Calculated properties

[RPBE ΔSCF on r2SCAN+rVV10 geometries] Ru(0001) slab with an ordered (2×2) overlayer of O adatoms in threefold hcp positions (¼ monolayer), surface Ru atom (bonded to 9 Ru, and to 2 C of the adsorbate; 1.1 Å below the adsorbate-free surface's top heavy atom) beside intact adsorbed thiophene, surface coverage 0.99 nm⁻² (remark: its lab check passed, but had no case like this; partly dissociated, with a bond stretched by over 18%; a bond of the surface opens): binding energy of the Ru 3d5/2 photoemission line (zero at the Fermi level, calibrated using one measured line) = 279.90 eV, Ru 3d5/2 chemical shift referenced to the substrate's own Ru 3d5/2 line = -0.10 eV